First-principles data

Crystal, Symmetry, Case, Method, Remark, Result
In2Li2SiGe3O12, P1, -, revTPSS, -, direction-averaged hole mass m_h (harmonic mean) 2.721 m0
Ge2SSe, Pmn21, -, rev-vdW-DF2, -, cell parameter a 3.792 Å; unit-cell edge length b 10.83 Å; c 4.329 Å; calculated density 4.787 g/cm^3; average nearest-neighbor distance ⟨d_NN⟩ 2.512 Å
TiZrHf2O8, P-4m2, +2.4% biaxial strain in the (001) plane, GW (G0W0@PBE), -, computed minimum direct energy gap 4.260 eV
β-Ge3N4, P63/m, +1% biaxial strain in the (0001) plane, r2SCAN+D3(BJ), doubtful, direction-averaged hole mass m_h (harmonic mean) 3.888 m0
VCrAgO5, Pmn21, -, PBE+U, -, cell parameter a 3.542 Å; unit-cell edge length b 5.114 Å; c 11.90 Å
C54 TiSi2, Fddd, at 4.5 GPa, LAK, -, density of states within about 0.2 eV of the Fermi energy 0.327 states/eV per atom
Ni2PdCo, C2/m, -1% uniaxial strain along [100], PBE, -, density of states within about 0.2 eV of the Fermi energy 1.267 states/eV per atom; mean magnitude of the group velocity on the Fermi surface 2.515 10⁵ m/s; spin polarisation of the electronic states near the Fermi level -76.21 %; highest spin moment of any atom 1.824 μ_B; elastic strain energy 1.088 meV atom⁻¹; uniaxial stress σ (positive in tension) -2.598 GPa
Mg6SiSnGe, Imm2, +2.4% biaxial strain in the (010) plane, PBE, -, elastic strain energy 7.841 meV atom⁻¹; mean in-plane stress σ_∥ (positive = tensile) 2.311 GPa
WHfO5, Pmn21, -, r2SCAN, doubtful: it includes the strain energy of another functional's geometry, formation enthalpy -2.84 eV per atom
ZnNa2Ge, Cmcm, -, PBE, -, maximum distance from Zn to its first-shell neighbors 2.759 Å
Al2InSb3, P3m1, -, LDA, -, elastic stiffness constant C33 99.66 GPa; elastic stiffness constant C44 23.75 GPa
ScCsRb2F6, I4/m, +1.2% biaxial strain in the (110) plane, PBEsol, doubtful, direction-averaged hole mass m_h (harmonic mean) 3.467 m0
Co6MoNb, P-6m2, -, PBE, -, formation enthalpy -0.13 eV per atom
SnGe2Si3N8, Pm, -, HSE06@PBE, -, computed band gap 3.72 eV
PbSe, -, 2D slab, PET-OMat-S (machine-learned potential), without LO-TO splitting, maximum zone-center phonon frequency (no LO-TO splitting) 164 cm^-1
YScIn2N4, Pm, -, r2SCAN, -, direction-averaged hole mass m_h (harmonic mean) 0.646 m0